Crystal, System, Theory, "Calculated smallest direct band-gap energy Eg,dir [eV]", observed
chalcopyrite lithium gallium ditelluride, after r2SCAN+rVV10 structural relaxation, G₀W₀@r2SCAN, 3.05, "band gap 2.41 eV (chalcopyrite, single crystal, 298 K)"